Q: What does DFT (r2SCAN) give for KHf6N8 (space group P2/m)?
A: The shear modulus G is 58 GPa and the Young's modulus (Y) is 149 GPa.

Q: What does DFT (r2SCAN) give for Ir15Os4Mo5 (space group P-6m2, #187)?
A: The shear modulus G is 212 GPa and the Young's modulus (Y) is 536 GPa.

Task: estimate the DFT (r2SCAN) result for IrNi3 (space group Pm-3m, #221).
Answer: shear modulus G 101 GPa and Young's modulus (Y) 265 GPa

Task: estimate the DFT (r2SCAN) result for VBO4 (space group I41/amd).
Answer: shear modulus G 180 GPa and Young's modulus (Y) 445 GPa

Task: estimate the DFT (r2SCAN) result for Co2TaGa (space group Fm-3m).
Answer: shear modulus G 106 GPa and Young's modulus (Y) 275 GPa

Q: What does DFT (r2SCAN) give for BiSn2Pt3Hf2Lu (space group Cmc21, #36)?
A: The shear modulus G is 44 GPa and the Young's modulus (Y) is 116 GPa.

Q: What does DFT (r2SCAN) give for BaLaSe2 (space group R-3m)?
A: The shear modulus G is 30 GPa and the Young's modulus (Y) is 76 GPa.

Task: estimate the DFT (r2SCAN) result for Au2Ta3C2 (space group P63/mmc, #194).
Answer: shear modulus G 71 GPa and Young's modulus (Y) 193 GPa

Q: What does DFT (r2SCAN) give for Hf14Ge3N12 (space group P-6m2, #187)?
A: The shear modulus G is 124 GPa and the Young's modulus (Y) is 315 GPa.

Q: What does r2SCAN+rVV10 give for Fr6ScSb3 (space group P21/m)?
A: The shear modulus G is 7 GPa and the Young's modulus (Y) is 18 GPa.

Q: What does DFT (r2SCAN) give for W2HgSe2S2 (space group P-3m1, #164)?
A: The shear modulus G is 22 GPa and the Young's modulus (Y) is 56 GPa.

Q: What does r2SCAN+rVV10 give for WTeSe (space group R3m)?
A: The shear modulus G is 34 GPa and the Young's modulus (Y) is 81 GPa.

Q: What does DFT (r2SCAN) give for Sn6AlBiO16 (space group P2, #3)?
A: The shear modulus G is 90 GPa and the Young's modulus (Y) is 234 GPa.

Q: What does r2SCAN+U give for Fe6Ca2O11 (space group R32, #155)?
A: The shear modulus G is 54 GPa and the Young's modulus (Y) is 145 GPa.

Task: estimate the DFT (r2SCAN) result for Be2Pd3Pr (space group P6/mmm, #191).
Answer: shear modulus G 65 GPa and Young's modulus (Y) 167 GPa

Task: estimate the DFT (r2SCAN) result for Co20Mn3B6 (space group Fm-3m, #225).
Answer: shear modulus G 109 GPa and Young's modulus (Y) 277 GPa

Task: estimate the DFT (r2SCAN) result for Li2Te2O5 (space group Pbcn, #60).
Answer: shear modulus G 23 GPa and Young's modulus (Y) 55 GPa

Q: What does DFT (r2SCAN) give for Pd6Co3Fe2V (space group P4/mmm, #123)?
A: The shear modulus G is 79 GPa and the Young's modulus (Y) is 207 GPa.

Q: What does DFT (r2SCAN) give for AuCa2Sb (space group Fm-3m, #225)?
A: The shear modulus G is 29 GPa and the Young's modulus (Y) is 73 GPa.

Task: estimate the DFT (r2SCAN) result for Ba4Sb2O (space group I4mm, #107).
Answer: shear modulus G 21 GPa and Young's modulus (Y) 52 GPa

Task: estimate the r2SCAN+U result for HgGe7V16O48 (space group P-1).
Answer: shear modulus G 72 GPa and Young's modulus (Y) 189 GPa

Q: What does DFT (r2SCAN) give for Pt3Co (space group Cmmm, #65)?
A: The shear modulus G is 85 GPa and the Young's modulus (Y) is 230 GPa.

Task: estimate the DFT (r2SCAN) result for Lu6Ir7Ga16 (space group Fm-3m).
Answer: shear modulus G 48 GPa and Young's modulus (Y) 130 GPa

Task: estimate the r2SCAN+rVV10 result for Sn6GaCa7KTe7O42 (space group P3, #143).
Answer: shear modulus G 46 GPa and Young's modulus (Y) 120 GPa

Task: estimate the DFT (r2SCAN) result for Hf2SnO5 (space group Pca21).
Answer: shear modulus G 59 GPa and Young's modulus (Y) 142 GPa

Task: estimate the DFT (r2SCAN) result for Ba2Ru2Cu4P5 (space group I4/mmm).
Answer: shear modulus G 44 GPa and Young's modulus (Y) 113 GPa

Q: What does r2SCAN+rVV10 give for BiRh2Sb (space group P21/m, #11)?
A: The shear modulus G is 49 GPa and the Young's modulus (Y) is 132 GPa.

Task: estimate the r2SCAN+rVV10 result for SnGe7 (space group P-43m, #215).
Answer: shear modulus G 48 GPa and Young's modulus (Y) 116 GPa

Q: What does DFT (r2SCAN) give for Zn23In2O26 (space group Amm2)?
A: The shear modulus G is 42 GPa and the Young's modulus (Y) is 115 GPa.

Q: What does DFT (r2SCAN) give for NiGeSi2P4 (space group I-42m, #121)?
A: The shear modulus G is 65 GPa and the Young's modulus (Y) is 163 GPa.

Task: estimate the DFT-PBEsol result for HfScHo2B8 (space group P6/mmm, #191).
Answer: shear modulus G 198 GPa and Young's modulus (Y) 448 GPa

Q: What does DFT (r2SCAN) give for Ba8O15 (space group C2/m, #12)?
A: The shear modulus G is 39 GPa and the Young's modulus (Y) is 99 GPa.